formula; space group; system; functional; remark; result; lab value
CoNiInSb; Pmma, #51; -; r²SCAN+rVV10; -; cell volume per atom 17.0 Å3/atom; -
Ag10Zn2AsP; I4/mmm, #139; -; BEEF-vdW; -; heat of formation 0.09 eV/atom; -
beta-Si3N4; P63/m; -; HSE06; -; "unit-cell parameter a 7.599 Å; unit-cell edge length c 2.903 Å"; a = 7.606, c = 2.909 Å (β)
CaLaY2Ru; P4/mmm, #123; neutral missing Ca atom, 30-atom cell, chemical potentials of the pure elements; PBEsol; -; formation enthalpy 1.24 eV; -
ZrPt6Zn5 (0 1 0) surface; Cmmm, #65; 6.0 Å thin film; r²SCAN+SOC; -; mean density of states in a window of roughly ±0.2 eV centred on E_F 0.487 states/eV per atom; -
MgCo5Ga4 (1 1 0) surface; P4/mmm, #123; 6.1 Å thin film; HSE06; doubtful; WF 4.21 eV; -
Hf5Ga (0 1 0) surface; Cmmm, #65; 19.6 Å thin film; r2SCAN; -; mean density of states in a window of roughly ±0.2 eV centred on E_F 1.244 states/eV per atom; -
Co5Ga4Ge; P4/mmm, #123; -; r2SCAN; doubtful; compression modulus 183 GPa; -